Relaxed structures from a DFT study of O3 adsorbed on InP(100)-(2×2), ending in P dimers with one H each

They can include metastable forms and reference structures, such as a clean host or a free molecule. Learned potentials proposed many of the starting structures, and made any amorphous part.

A slab (H8In32O3P40), relaxed in r2SCAN+rVV10 with the first 36 atoms held:
83
Lattice="11.7716 0 0 0 11.7716 0 0 0 31" pbc="T T F"
H 9.888 3.954 5
H 4.827 4.875 5
H 4.002 9.84 5
H 10.713 10.761 5
P 0.841 0.858 5.992
P 7.988 2.084 5.992
P 6.727 6.744 5.992
P 2.102 7.97 5.992
P 9.548 3.659 6.342
P 5.167 5.169 6.342
P 3.662 9.545 6.342
P 11.052 11.055 6.342
In 8.865 0.208 7.516
In 11.735 2.735 7.516
In 6.096 2.969 7.502
In 8.619 5.86 7.502
In 2.979 6.093 7.516
In 5.849 8.621 7.516
In 0.21 8.854 7.502
In 2.733 11.746 7.502
P 4.414 1.472 8.81
P 10.3 7.357 8.81
P 1.472 4.414 8.851
P 7.357 10.3 8.851
P 7.357 4.414 9.139
P 1.472 10.3 9.139
P 10.3 1.472 9.177
P 4.414 7.357 9.177
In 0 0 10.48
In 5.886 0 10.48
In 2.943 2.943 10.48
In 8.829 2.943 10.48
In 0 5.886 10.48
In 5.886 5.886 10.48
In 2.943 8.829 10.48
In 8.829 8.829 10.48
P 10.324 10.279 11.938
P 4.366 10.366 11.938
P 1.548 1.414 11.955
P 7.3 1.529 11.968
P 4.462 4.339 11.964
P 10.236 4.492 11.953
P 7.424 7.303 11.952
P 1.426 7.367 11.951
In -0.001 2.953 13.225
In 5.89 8.843 13.246
In 8.842 0.035 13.315
In 2.904 5.803 13.311
In 11.741 8.827 13.478
In 2.998 0.013 13.582
In 5.891 2.952 13.606
In 8.822 5.889 13.604
P 4.428 7.316 14.607
P 10.377 1.497 14.707
P 7.331 10.332 14.655
P 1.388 4.364 14.751
P 1.519 10.195 15.016
P 10.254 7.473 15.077
P 4.42 1.494 15.169
P 7.391 4.39 15.179
In 0.027 0.077 16.27
In 0.17 5.977 16.272
In 5.821 6.112 16.347
In 3.022 8.536 16.32
In 2.672 2.962 16.434
In 8.543 8.931 16.371
In 6.135 11.742 16.381
In 9.075 2.771 16.49
O 10.215 4.771 17.099
P 3.604 5.167 17.535
P 5.146 9.551 17.514
P 9.56 11.086 17.531
P 8.006 0.872 17.898
P 2.035 6.728 17.865
P 6.7 7.986 17.884
P 1.424 1.36 17.993
P 11.324 2.41 18.373
O 10.465 4.784 18.458
O 0.006 3.954 18.693
H 4.78 9.849 18.848
H 3.918 4.874 18.884
H 9.909 10.744 18.86
H 11.004 1.91 19.666

A slab (H8In32O3P40), relaxed in r2SCAN+rVV10 with the first 36 atoms held:
83
Lattice="11.7716 0 0 0 11.7716 0 0 0 31" pbc="T T F"
H 9.888 3.954 5
H 4.827 4.875 5
H 4.002 9.84 5
H 10.713 10.761 5
P 0.841 0.858 5.992
P 7.988 2.084 5.992
P 6.727 6.744 5.992
P 2.102 7.97 5.992
P 9.548 3.659 6.342
P 5.167 5.169 6.342
P 3.662 9.545 6.342
P 11.052 11.055 6.342
In 8.865 0.208 7.516
In 11.735 2.735 7.516
In 6.096 2.969 7.502
In 8.619 5.86 7.502
In 2.979 6.093 7.516
In 5.849 8.621 7.516
In 0.21 8.854 7.502
In 2.733 11.746 7.502
P 4.414 1.472 8.81
P 10.3 7.357 8.81
P 1.472 4.414 8.851
P 7.357 10.3 8.851
P 7.357 4.414 9.139
P 1.472 10.3 9.139
P 10.3 1.472 9.177
P 4.414 7.357 9.177
In 0 0 10.48
In 5.886 0 10.48
In 2.943 2.943 10.48
In 8.829 2.943 10.48
In 0 5.886 10.48
In 5.886 5.886 10.48
In 2.943 8.829 10.48
In 8.829 8.829 10.48
P 10.23 4.489 11.938
P 10.335 10.24 11.943
P 1.548 1.407 11.952
P 7.267 1.549 11.957
P 4.467 4.361 11.958
P 7.421 7.303 11.966
P 1.462 7.375 11.951
P 4.365 10.357 11.952
In 11.769 2.958 13.213
In 8.782 11.76 13.238
In 3 5.888 13.335
In 5.87 8.818 13.27
In 0.029 8.82 13.499
In 2.978 0 13.593
In 5.859 2.975 13.615
In 8.823 5.865 13.599
P 10.279 1.475 14.59
P 1.466 4.392 14.628
P 7.283 10.334 14.668
P 4.456 7.388 14.767
P 10.41 7.308 15.052
P 1.442 10.291 15.095
P 4.41 1.486 15.164
P 7.335 4.441 15.208
In 8.835 8.989 16.093
In 11.693 0.246 16.294
In 8.881 2.675 16.331
In 2.634 2.951 16.345
In 0.261 5.772 16.367
In 2.927 8.597 16.409
In 6.086 11.725 16.427
In 5.765 6.119 16.573
O 7.484 7.548 16.932
P 11.029 3.623 17.516
P 3.547 5.059 17.539
P 9.562 11.046 17.5
P 4.767 9.894 17.704
P 8.01 0.818 17.891
P 0.799 2.045 17.878
P 2.06 6.681 17.912
O 7.469 8.319 18.26
O 5.38 7.027 18.571
H 4.139 10.569 18.778
H 9.88 10.624 18.811
H 10.698 3.95 18.852
H 3.878 4.736 18.874
P 6.008 8.367 18.997

A slab (H8In32O3P40), relaxed in r2SCAN+rVV10 with the first 36 atoms held:
83
Lattice="11.7716 0 0 0 11.7716 0 0 0 31" pbc="T T F"
H 9.888 3.954 5
H 4.827 4.875 5
H 4.002 9.84 5
H 10.713 10.761 5
P 0.841 0.858 5.992
P 7.988 2.084 5.992
P 6.727 6.744 5.992
P 2.102 7.97 5.992
P 9.548 3.659 6.342
P 5.167 5.169 6.342
P 3.662 9.545 6.342
P 11.052 11.055 6.342
In 8.865 0.208 7.516
In 11.735 2.735 7.516
In 6.096 2.969 7.502
In 8.619 5.86 7.502
In 2.979 6.093 7.516
In 5.849 8.621 7.516
In 0.21 8.854 7.502
In 2.733 11.746 7.502
P 4.414 1.472 8.81
P 10.3 7.357 8.81
P 1.472 4.414 8.851
P 7.357 10.3 8.851
P 7.357 4.414 9.139
P 1.472 10.3 9.139
P 10.3 1.472 9.177
P 4.414 7.357 9.177
In 0 0 10.48
In 5.886 0 10.48
In 2.943 2.943 10.48
In 8.829 2.943 10.48
In 0 5.886 10.48
In 5.886 5.886 10.48
In 2.943 8.829 10.48
In 8.829 8.829 10.48
P 7.312 1.515 11.943
P 10.346 10.25 11.937
P 4.352 10.377 11.943
P 1.533 1.428 11.965
P 4.45 4.354 11.951
P 10.257 4.476 11.963
P 7.428 7.301 11.954
P 1.414 7.383 11.962
In 5.882 8.845 13.234
In 0.004 2.952 13.288
In 2.887 5.81 13.305
In 8.841 11.77 13.277
In 5.895 2.946 13.537
In 11.756 8.839 13.539
In 2.962 0.018 13.59
In 8.856 5.894 13.591
P 4.396 7.349 14.599
P 7.345 10.304 14.644
P 10.307 1.479 14.69
P 1.43 4.369 14.792
P 4.492 1.468 15.11
P 7.342 4.419 15.123
P 10.284 7.429 15.126
P 1.467 10.281 15.1
In 5.832 6.173 16.32
In 3.019 8.596 16.325
In 11.627 0.098 16.37
In 8.837 2.686 16.383
In 2.981 3.112 16.367
In 0.215 5.969 16.38
In 8.543 8.897 16.366
In 6.144 11.703 16.378
P 5.157 9.55 17.522
P 10.736 4.037 17.592
P 3.699 5.271 17.579
P 9.481 11.012 17.565
O 0.346 3.176 17.676
P 7.967 0.83 17.928
O 2.334 1.8 17.878
P 2.106 6.791 17.906
P 6.71 7.982 17.891
P 0.82 1.627 18.145
H 10.398 4.277 18.949
H 4.011 4.914 18.911
H 4.802 9.864 18.855
H 9.88 10.729 18.891
O 0.35 1.325 19.506
